Crystal & Space group & System & Functional & Remark & Result \\
\hline
amorphous Si3N4 with 4.3 NH2 and 4.3 NH per nm² & - & MoO2Cl2 adsorbed on a full inhibitor layer of butyltrihydroxysilane (bound by Si(nBu)(OH)3 + NH2* → SiC4H11O3* + NH3; 3.4 per nm²), less one molecule per cell,, 1.16 nm² cell, gas at 10 Pa & transition-state theory on optB88-vdW//r2SCAN+rVV10 & not checked against measurements; one patch of a glass that a learned potential made; the reference layer relaxed to a lower form; the slab has a lower form; with estimated vibrations & log10 of the equilibrium fractional coverage by the intact molecule at 400 °C, ignoring reactions -4.1 \\
bare RuAl(110) surface & - & surface Al atom (bonded to 6 Ru and 3 Al, and to 2 O and Ru of the adsorbate; 0.1 Å below the adsorbate-free surface's top heavy atom; one of 2 alike) beside intact adsorbed RuO4, coverage 1.00 per nm² & PBEsol ΔSCF on r2SCAN+rVV10 geometries & its lab check passed, but had no case like this; partly dissociated, with a bond stretched by over 18%; its calibration, in a metal, may not carry over; at best metastable, as a reacted form is lower & binding energy E$_{b}$ of the aluminum 2p3/2 level with respect to the Fermi energy after calibration to one experimental line 72.60 eV \\
gaseous SiH3CH2 & - & - & ωB97M-V//ωB97X-D3(BJ) & - & lowest-energy spin multiplicity 2 \\
amorphous Ga-Zn oxide (Ga:Zn = 1:2) & - & O atom (bonded to 4 Zn; 3.46 Å from the defect) at an O vacancy holding two H (charge +2; as one H on metal and a hydroxyl; the missing O was bonded to 1 Ga and 3 Zn; nearest metals Ga at 1.9 Å, Zn at 1.9 Å, Zn at 2.1 Å, Zn at 2.8 Å and Zn at 3.3 Å) & DFT-r2SCAN & such values missed their lab check; a learned potential made the glass & ¹⁷O quadrupole coupling constant (C_Q) 4.63 MHz; quadrupolar asymmetry parameter η$_{Q}$ 0.10 \\
gas-phase dissociative ionization e⁻ + Hf(MeCp)2Me → Hf(MeCp)Me⁺ + MeCp + 2 e⁻ & - & - & ωB97M-V//ωB97X-D3(BJ) & not checked against measurements & minimum energy thermochemically required for the reaction at 0 K 10.65 eV \\
Al$_{6}$Re & Cmcm & aluminum self-interstitial (Al$_{i}$) & DFT-r2SCAN & not checked against measurements & effective defect formation energy in the stoichiometric compound at 300 °C 1.29 eV \\
CH$_{3}$NCH(a) → CH$_{3}$N(a) + CH(a) on the tungsten (110) surface & - & - & harmonic transition-state theory on r2SCAN+rVV10//rev-vdW-DF2 & the same calculation in rev-vdW-DF2 missed its lab check on barriers & 200 °C forward rate constant, log10(k/s⁻¹) 6.2; 300 °C forward rate constant, log10(k/s⁻¹) 7.4; 400 °C forward rate constant, log10(k/s⁻¹) 8.2; common logarithm of the rate constant of the back reaction in s⁻¹ per site, at 300 °C and unit coverages -5.4 \\
bare Ru(0001) & - & reaction Hf(NMe2)4 → C8H23HfN4* + H* (by C-H scission; Hf(NMe2)4 = tetrakis(dimethylamido)hafnium) at a full inhibitor layer of isopropanol (bound by iPrOH → C3H7O* + ½ H2; 3.8 per nm²), less one molecule per cell,, 1.57 nm² cell & rev-vdW-DF2//r2SCAN+rVV10 & not checked against measurements; the inhibitors move aside, over an unknown barrier & apparent activation energy relative to the separated reactants -0.19 eV; activation barrier from the adsorbed state 0.12 eV; TS energy on the inhibited surface relative to that on the uninhibited surface, each at its best site 2.65 eV \\
α-quartz SiO2 & P3221 & Hf on Si's site next to interstitial H, charge 0, spin 1/2, about C1 symmetry, nucleus: O with 2 Si at 1.61 to 1.62 Å, 2.33 Å from the atom with the most spin, mean of 2 alike & r2SCAN on HSE06 geometries & this charge is never the stable one; in a test radical the isotropic part was over 25% off the all-electron value & ¹⁷O hyperfine coupling (A$_{xx}$ + A$_{yy}$ + A$_{zz}$)/3 -19.5 MHz; axial component of the ¹⁷O hyperfine tensor, (A∥ − A$_{iso}$)/2 -5.42 MHz \\
hydroxylated α-Al2O3(0001), with 15.3 bridging OH per nm² & - & reaction O-AlMeCl* + H2O → O-AlCl(OH)* + CH4 (co-reactant's ligand exchange; following O-H* + AlMe2Cl → O-AlMeCl* + CH4; the grafted Al is bonded to one O and two OH of the surface), 1.37 nm² cell & r2SCAN+rVV10 & this method missed its lab check on barriers & activation energy from the adsorbed state 0.64 eV; TS energy vs. separated reactants -0.04 eV; activation energy of the reverse reaction starting from the adsorbed products 2.06 eV \\
TiN(111), with a full layer of O in the places of the next N, and H on one O in three & - & reaction butanal → C4H7O* + H* (by C-H scission), 0.93 nm² cell & rev-vdW-DF2//r2SCAN+rVV10 & not checked against measurements & reaction energy before product desorption, relative to the separated reactants 1.91 eV \\
hydroxylated m-ZrO$_{2}$(-111) with 4.5 bridging OH/nm² & - & reaction O-H* + Mo(NtBu)2(NMe2)2 → O-Mo(NtBu)2(NMe2)* + HNMe2 (Mo(NtBu)2(NMe2)2 = bis(tert-butylimido)bis(dimethylamido)molybdenum), 1.33 nm² cell & r2SCAN+rVV10 & this method missed its lab check on barriers; a lower path may exist & apparent activation energy relative to the separated reactants -1.58 eV \\
the gas-phase reaction Al(CH3)3 + Si(NH2)(OSiH3)3 → Al(NHSi(OSiH3)3)(CH3)2 + CH4 & - & second reactant: a molecular model of an amino group on oxide; surface modeled: silicon oxynitride & ωB97X-D3(BJ) & the new group bends back onto the metal, which a surface may not allow & entropy of reaction at 298 K and 1 bar -73.1 J/(mol K); ZPE contribution to the enthalpy of reaction 4.9 kJ/mol \\
the gas-phase dissociative electron attachment e⁻ + ZrMe4 → ZrMe3 + CH3⁻ & - & - & PBE0-D3(BJ)//ωB97X-D3(BJ) & not checked against measurements & minimum energy thermochemically required for the reaction at 0 K 3.19 eV \\
SiCl$_{3}$ on the silicon-terminated IrSi(011) surface, Miller index referred to axes b < a < c & - & - & rev-vdW-DF2 & some starts fell apart, so it may be short-lived & q$_{ads}$ (Bader) 0.07 e; ΔΦ upon adsorption (1 adsorbate per 1.57 nm²) 0.05 eV; ω$_{max}$ of the adsorbate (harmonic) 524 cm-1 \\
hydrogenated a-C containing 36 atom % H (C$_{96}$H$_{54}$ supercell) & - & one Xe atom, at one cell's bottleneck, in a ring of 21 C atoms, centred 1.62 Å from the nearest atom of the undisturbed glass, closest contact Xe to H 2.14 Å & r2SCAN on r2SCAN+rVV10 geometries & not checked against measurements; the glass is a bond-switching model & permeation barrier (highest point on the lowest-barrier path through the glass, relative to the free gas) 4.68 eV; diffusion barrier (highest point on the lowest-barrier path through the glass, relative to the lowest-energy site) 3.06 eV \\
bare Mo(110) versus amorphous Si3N4 with 4.3 NH2 and 4.3 NH per nm² & - & initial uptake of Mo(CO)6 after the inhibitor butylamine (100 Pa; a layer with a one-molecule gap in each cell wherever it stays), precursor at 10 Pa & transition-state theory on r2SCAN+rVV10 (no better than guessing on published processes) & this method missed its lab check on sticking probabilities; first steps on ideal surfaces, not a film's selectivity; one patch of a glass that a learned potential made; the slab has a lower form; this approach missed its lab check on selectivity; uptake on Si3N4 may be too low & lg of the substrate-to-substrate uptake rate ratio, Mo(110) divided by Si$_{3}$N$_{4}$, T = 150 °C -7.1 \\
gas-phase reaction SeCl(NMe2) → SeCl + NMe2 & - & - & a collision-limit estimate on r2SCAN-D4//PBE0-D3(BJ) & not checked against measurements & log10 of the upper-bound first-order rate constant (s⁻¹) in the high-pressure limit at 200 °C -5.2; log10 of the upper-bound first-order rate constant (s⁻¹) in the high-pressure limit at 300 °C -1.1; log10 of the upper-bound first-order rate constant (s⁻¹) in the high-pressure limit at 400 °C 1.8 \\
gas-phase dissociation IrCp(NCMe)⁻ → IrCp⁻ + MeCN & - & NCMe: acetonitrile & ωB97M-V//ωB97X-D3(BJ) & not checked against measurements & dissociation energy (T = 0 K) 1.29 eV \\
gas-phase reaction SiMe3(OEt) + H2O → SiMe3(OH) + EtOH & - & - & PBE0-D3(BJ) & - & magnitude of the imaginary frequency at the transition state 501 cm-1; O-H distance of the breaking bond at the TS 1.348 angstrom; Si-O distance of the breaking bond at the TS 1.910 angstrom; d$_{TS}$(O-H), forming bond 1.079 angstrom; d$_{TS}$(Si-O), forming bond 1.943 angstrom \\
one Xe atom on free-standing monolayer h-BN with a four-atom hole (one N and its three neighbours) whose 6 rim atoms are replaced by O & - & - & transition-state theory on rev-vdW-DF2 on r2SCAN+rVV10 geometries & not checked against measurements; rough, by a factor of ten or more; no tunnelling & log₁₀ of the per-pore translocation rate in s⁻¹ from gas at 25 °C and 1 bar -46.5; log₁₀ of the per-pore translocation rate in s⁻¹ from gas at 400 °C and 1 bar -17.5 \\
Ag at the Cu(111)/β-Si$_{3}$N$_{4}$(0001) coincidence interface & - & one solute atom per 0.50 nm², matched at 9:1 surface cells, rotated by 0°, Si3N4 strained by -0.3% and -0.3% & RPBE & the same calculation in r2SCAN missed its lab check; an idealized interface, with no sites tried inside the Si3N4; the conductor would break within itself first; the fracture surfaces are metastable; includes a transfer of charge that parted faces wouldn't have & ΔW$_{sep}$ per solute atom (Rice-Wang), solute on the Si$_{3}$N$_{4}$ fracture surface, negative for embrittlement 0.37 eV \\
amorphous-phase InGaZnO$_{4}$ & - & O atom (bonded to 1 In, 1 Ga and 1 Zn; 3.24 Å from the defect) at an O vacancy (charge 0; the missing O was bonded to 3 In and 1 Ga; nearest metals In at 1.9 Å, In at 2.0 Å, In at 2.5 Å, Ga at 2.5 Å and Ga at 2.9 Å) & DFT-r2SCAN & not checked against measurements; a learned potential made the glass; with the core hole its sign may differ & O 1s binding energy shift without final-state effects, relative to the O average in the defect-free film -0.23 eV; O 1s binding energy shift without final-state effects, relative to the same atom in the absence of the defect 0.15 eV \\
a-In–Ga–Zn–O with cation ratio In:Ga:Zn = 1:1:4 & - & defect-free, quenched sample 4 & r2SCAN ΔSCF & such values missed their lab check; a learned potential made the glass & avg. O 1s − In 3d BE separation shift (sample minus In$_{2}$O$_{3}$ crystal) 0.05 eV; shift in the mean binding-energy separation (O 1s minus Ga 2p) with respect to crystalline β-Ga$_{2}$O$_{3}$ -0.29 eV; avg. O 1s − Zn 2p BE separation shift (sample minus ZnO crystal) -0.37 eV \\